DFT-HSE06 gives Y on Hf's site next to interstitial F in monoclinic HfO2 (P21/c) (in its lowest form at each charge) (remark: not checked against measurements) a change in formation energy at a hydrostatic volume change of -1.5% (charge -2, Fermi level at the valence band top) of 214 meV, a change in formation energy at a hydrostatic volume change of +1.5% (charge -2, Fermi level at the valence band top) of -169 meV, a change in formation energy at -2% biaxial strain in the (001) plane (charge -2, Fermi level at the valence band top) of 377 meV, a change in formation energy at +2% biaxial strain in the (001) plane (charge -2, Fermi level at the valence band top) of -278 meV, a change in formation energy at -1% strain under uniaxial stress along [100] (charge -2, Fermi level at the valence band top) of 82 meV and a change in formation energy at +1% strain under uniaxial stress along [100] (charge -2, Fermi level at the valence band top) of -79 meV.